We ran HSEsol on half-Heusler TiNiGe (space group F-43m) (+2.4% uniaxial strain along [111]) and found that its theoretical lowest direct bandgap is 1.688 eV, its reciprocal of the direction-averaged inverse hole effective mass is 0.720 m_e, its strain energy per atom is 7.083 meV atom⁻¹ and its uniaxial stress (tension positive) is 6.394 GPa.
When ordered Mg0.5Cd0.5S0.75Se0.25 (space group R3m) is calculated with B3LYP, the theoretical lowest direct bandgap is 2.628 eV.
We ran DD-PBE0 on PbFBr (space group C2/m) and found that its theoretical lowest direct bandgap is 4.887 eV.
We ran HSE06 on Ag2CdSiS2Se2 (space group C2) and found that its theoretical lowest direct bandgap is 1.873 eV and its reciprocal of the direction-averaged inverse hole effective mass is 1.002 m_e.